compound; symmetry; case; theory; remark; result; lab value
Ta2NbGaN; Cmc21; -; r2SCAN; -; "transverse speed of sound in a polycrystal 2.919 km/s; elastic Debye temperature 399.7 K"; -
RhAl8; I4/mmm; (100) surface, 8.4 Å film; HSEsol; -; work function 4.00 eV; -
Fe; Fm-3m; (001) facet, t_film = 6.8 Å; MEAM (force field); -; surface energy 2.35 J/m²; Fe (α (bcc), Im-3m): mean surface energy = 2.2 J/m²
Ti2VGe2; P4/mbm; (100) facet, t_film = 6.5 Å; r2SCAN; -; work function 4.03 eV; -
VNi14Si; P4/mmm; -; r2SCAN; doubtful; "density of states within about 0.4 eV of the Fermi level 0.992 states/eV per atom; spin polarisation near the Fermi level -60.37 %; largest spin moment on one atom 0.880 μB"; -
ZrIr4Sn6; I-42m; (001) facet, t_film = 9.6 Å; r2SCAN; -; "mean distance to the nearest neighbour 2.646 Å; distance between the film's outermost nuclei 9.272 Å; shortest distance between two atoms 2.573 Å"; -
fluorite-type AuIn2; -; Ir replacing In, 1-in-16 replacement; r2SCAN; doubtful; substitution energy 2.05 eV; -
Ti2Au2AlTl; P-4m2; -; r2SCAN; -; elastic Debye temperature 268.6 K; -
Sr2AuCu3Sn4; C222; Ca replacing Sr, 1-in-6 replacement; PBEsol; -; substitution energy 0.26 eV; -
Au12CuIn3; Amm2; neutral vacant Au site (site 1 of 7), cell size N_atoms = 32; r2SCAN; -; density of states within about 0.4 eV of the Fermi level 0.306 states/eV per atom; -
PtPd2Ge4; R-3m; (11-20) facet, t_film = 7.9 Å; r2SCAN; -; "mean distance to the nearest neighbour 2.469 Å; distance between the film's outermost nuclei 6.232 Å; shortest distance between two atoms 2.421 Å"; -
TaMoS4; P-6m2; neutral vacant Mo site, cell size N_atoms = 24; r2SCAN+D3(BJ); -; "mean outward shift of the defect site's first shell of neighbours 0.059 Å; largest shift of a host atom 0.077 Å"; -
Co5Al; P-62m; (10-10) facet, t_film = 14.9 Å; r2SCAN; -; surface energy 2.55 J/m²; -
Ti4NbMoSi2; Pm; -; PET-MAD-S 1.6 (machine-learned potential); -; volume 15.3 Å³ per atom; -
BeGeSb2; I-42d; -; MS-B86bl; -; calculated band gap 0.16 eV; -
LiNbSO; C2/m; -; r2SCAN; -; "density 4.659 g/cm³; mean distance to the nearest neighbour 2.189 Å; lattice constant a 25.15 Å; lattice constant b 3.124 Å; lattice constant c 5.392 Å; β of the conventional cell 95.34 °"; -